Calculated properties

- crystalline Si3Ge (P-4m2) with 7.5×10²⁰ cm⁻³ of Zn impurities at 2.08% Si-site occupancy, ordered alloy, periodic array of neutral dopants, site beside 2 Si and 2 Ge, at the undoped r2SCAN lattice, site symmetry mm2, no spin-orbit coupling: TASK on r²SCAN geometries (remark: the same calculation in HSE06 missed its lab check; another form is close in energy, and other methods may prefer it) optical effective mass of the undoped host at the same hole concentration in the rigid-band approximation 0.344 m₀, unscreened plasma energy of the undoped host in the rigid-band approximation at the same hole concentration 2.46 eV
- 2H-MoTe2:V (P63/mmc, [V] = 5.4×10²⁰ cm⁻³, 4.17% of Mo sites), bulk layered crystal, periodic array of neutral dopants, at the undoped r2SCAN+rVV10 lattice, no spin-orbit coupling: r²SCAN on r²SCAN+rVV10 geometries (remark: the same calculation in HSE06 missed its lab check) optical effective mass of the undoped host at the same hole concentration in the rigid-band approximation 1.25 m₀, unscreened plasma energy of the undoped host in the rigid-band approximation at the same hole concentration 0.774 eV
- F-43m AlSb host with beryllium incorporated at 3.12% of the aluminum lattice positions (5.4×10²⁰ cm⁻³), periodic array of neutral dopants, at the undoped r2SCAN+rVV10 lattice, no spin-orbit coupling: TASK on r²SCAN geometries (remark: the same calculation in HSE06 missed its lab check) optical effective mass of the undoped host at the same hole concentration in the rigid-band approximation 0.409 m₀, unscreened plasma energy of the undoped host in the rigid-band approximation at the same hole concentration 1.34 eV
- AlAs (F-43m) with Te on 6.25% of the As sites (1.4×10²¹ cm⁻³), periodic array of neutral dopants, at the undoped r2SCAN lattice, no spin-orbit coupling: HSE06 on r²SCAN geometries (remark: this method missed its lab check) optical effective mass of the undoped host in the rigid-band approximation at the same electron concentration 0.427 m₀, unscreened Drude plasma frequency of the pure host with equivalent rigid-band electron doping 2.10 eV
- AlAs (F-43m) with Si on 6.25% of the Al sites (1.4×10²¹ cm⁻³), periodic array of neutral dopants, at the undoped r2SCAN lattice, no spin-orbit coupling: HSE06 on r²SCAN geometries (remark: this method missed its lab check) optical effective mass of the undoped host in the rigid-band approximation at the same electron concentration 0.427 m₀, unscreened Drude plasma frequency of the pure host with equivalent rigid-band electron doping 2.10 eV
- F-43m GaP host with tin incorporated at 3.12% of the gallium lattice positions (7.7×10²⁰ cm⁻³), periodic array of neutral dopants, at the undoped r2SCAN lattice, no spin-orbit coupling: TASK on r²SCAN geometries (remark: the same calculation in HSE06 missed its lab check) optical effective mass of the undoped host in the rigid-band approximation at the same electron concentration 0.402 m₀, unscreened Drude plasma frequency of the pure host with equivalent rigid-band electron doping 1.63 eV
- AlAs (F-43m) with Zn on 6.25% of the Al sites (1.4×10²¹ cm⁻³), periodic array of neutral dopants, at the undoped r2SCAN lattice, no spin-orbit coupling: LAK on r²SCAN geometries (remark: the same calculation in HSE06 missed its lab check) optical effective mass of the undoped host at the same hole concentration in the rigid-band approximation 0.593 m₀, unscreened plasma energy of the undoped host in the rigid-band approximation at the same hole concentration 1.78 eV
- BAs (F-43m) with Ge on 1.56% of the B sites (5.7×10²⁰ cm⁻³), periodic array of neutral dopants, at the undoped r2SCAN lattice, no spin-orbit coupling: DFT (r2SCAN) (remark: the same calculation in HSE06 missed its lab check) optical effective mass of the undoped host in the rigid-band approximation at the same electron concentration 0.330 m₀, unscreened Drude plasma frequency of the pure host with equivalent rigid-band electron doping 1.54 eV
- 3C-SiC (F-43m) with In on 3.7% of the C sites (1.8×10²¹ cm⁻³), periodic array of neutral dopants, at the undoped r2SCAN lattice, no spin-orbit coupling: HSE06 on r²SCAN geometries (remark: this method missed its lab check; dopant states pin the Fermi level, so the carrier count is an estimate) optical effective mass of the undoped host in the rigid-band approximation at the same electron concentration 0.295 m₀, unscreened Drude plasma frequency of the pure host with equivalent rigid-band electron doping 0.647 eV